DFT results

Within rVV10, CoFI in P21/m is found to have an electronic density of states near the Fermi level (within about 0.2 eV) of 0.401 states/eV per atom, a near-EF spin polarization of -66.28 %, a polycrystalline shear modulus in the Voigt-Reuss-Hill approximation of 14.13 GPa, a Young's modulus (Voigt–Reuss–Hill average) of 35.49 GPa, a maximum local spin moment of 2.394 Bohr magnetons and a polycrystalline Poisson's ratio ν (Hill average) of 0.256.
Within DFT-r2SCAN, VRu3 intermetallic in P63/mmc is found to have an electronic density of states near the Fermi level (within about 0.2 eV) of 1.322 states/eV per atom.
Within r2SCAN+SOC, Mg2HfIn intermetallic in P4/mmm is found to have an electronic density of states near the Fermi level (within about 0.2 eV) of 0.402 states/eV per atom and a ⟨vF⟩ of 5.423 10⁵ m/s.
Within rVV10, InHBrI in R3m is found to have an electronic density of states near the Fermi level (within about 0.2 eV) of 0.626 states/eV per atom and a ⟨vF⟩ of 3.701 10⁵ m/s.
ZrTe in P-6m2 (+0.75% uniaxial strain along [11-20]) was studied in DFT-r2SCAN, where its electronic density of states near the Fermi level (within about 0.2 eV) equals 0.145 states/eV per atom, its E_strain equals 0.370 meV per atom and its uniaxial normal stress (compression negative) equals 0.680 GPa.
LaPdP (lanthanum palladium phosphide) in P-6m2 was studied in HSE03+SOC, where its electronic density of states near the Fermi level (within about 0.2 eV) equals 0.249 states/eV per atom and its ⟨vF⟩ equals 3.492 10⁵ m/s.
Within N12, NbMnTe4 in P2/m is found to have an electronic density of states near the Fermi level (within about 0.2 eV) of 0.743 states/eV per atom, a near-EF spin polarization of 0.60 % and a maximum local spin moment of 3.145 Bohr magnetons.
FeZn2 intermetallic in Cmcm was studied in PBEsol+SOC, where its electronic density of states near the Fermi level (within about 0.2 eV) equals 0.408 states/eV per atom, its maximum local spin moment equals 2.344 Bohr magnetons and its largest magnitude of the atomic orbital moment μL equals 0.060 Bohr magnetons.
black phosphorus (P) (shear strain of +3% between the [100] and [001] directions) was studied in r2SCAN+rVV10, where its electronic density of states near the Fermi level (within about 0.2 eV) equals 0.015 states/eV per atom, its E_strain equals 3.478 meV per atom and its τ_shear equals 1.880 GPa.
Within DFT-PBEsol, LiScCuAl in F-43m (on the lattice of LiScAuAl) is found to have an electronic density of states near the Fermi level (within about 0.2 eV) of 0.178 states/eV per atom and a ⟨vF⟩ of 3.131 10⁵ m/s.
Within HISS, VFeSb (vanadium iron antimonide) in P63/mmc is found to have an electronic density of states near the Fermi level (within about 0.2 eV) of 0.193 states/eV per atom.
Within WC, LaInN (lanthanum indium nitride) in P4/nmm (remark: doubtful) is found to have an electronic density of states near the Fermi level (within about 0.2 eV) of 0.747 states/eV per atom.
Within mBEEF, Sn2Se3 (tin selenide) in P-3m1 is found to have an electronic density of states near the Fermi level (within about 0.2 eV) of 0.455 states/eV per atom.
Within DFT-HSE06, In4N3Sb in Pmm2 is found to have an electronic density of states near the Fermi level (within about 0.2 eV) of 0.140 states/eV per atom.
Within vdW-DF-cx, NbTiGe (niobium titanium germanide) in I4/mmm is found to have an electronic density of states near the Fermi level (within about 0.2 eV) of 0.646 states/eV per atom.
Within HSE12s, TiCuAg intermetallic in I4mm is found to have an electronic density of states near the Fermi level (within about 0.2 eV) of 0.312 states/eV per atom, a near-EF spin polarization of 8.18 %, a polycrystalline shear modulus in the Voigt-Reuss-Hill approximation of 38.78 GPa, a Young's modulus (Voigt–Reuss–Hill average) of 103.8 GPa, a second-order elastic constant C11 of 125.1 GPa and a second-order elastic constant C12 of 110.5 GPa.